Q: What does DFT-PBE give for fluorite-type PtAl2 in Fm-3m?
A: The DOS within ~0.2 eV of E_F is 0.398 states/eV per atom, the ⟨v_F⟩ is 9.858 10⁵ m/s, the Hill-averaged shear modulus G_H is 39.10 GPa, the polycrystalline Young's modulus (Hill) is 106.6 GPa, the stiffness matrix element C11 is 172.8 GPa and the stiffness matrix element C12 is 108.6 GPa.

Task: estimate the DFT-PBE result for B₄MnTa in R3m.
Answer: magnetic moment per atom 0.23 μB per atom